DFT results

DFT-LDA run on Sc6Bi3Te2S (C2/m, monoclinic) finished: DOS within ~0.4 eV of EF = 0.546 states/eV per atom
GGA-PBEsol run on intermetallic RhPt3 (R-3m, rhombohedral), (11-20)-oriented surface, slab thickness = 5.5 Å finished: electron work function = 5.4 eV